monoclinic HfO2(-111) hydroxylated to 2.3 OH/nm² at terminal sites and 2.3 OH/nm² at bridging sites, reaction O-H* + Ru(tmm)(CO)3 → O-Ru(CO)3(tmm·H)* (Ru(tmm)(CO)3 = tricarbonyl(trimethylenemethane)ruthenium), 1.31 nm² periodic slab, gas held at 10 Pa | transition-state theory on r²SCAN+rVV10 (remark: this method missed its lab check on sticking probabilities; a lower path may exist; includes a surface proton's move; the adsorbed and transition states count from slightly different forms of the surface; the product can fall back, so it assumes a further step that takes 1 s; the reference surface relaxed to a lower form; the surface rearranged as it relaxed; with estimated vibrations) | log10 of the net turnover frequency in s⁻¹ at 150 °C, neglecting competing reactions -9.6 | log10 of the net turnover frequency in s⁻¹ at 250 °C, neglecting competing reactions -10.7 | log10 of the net turnover frequency in s⁻¹ at 350 °C, neglecting competing reactions -11.4 | log10 of the net turnover frequency in s⁻¹ at 450 °C, neglecting competing reactions -11.9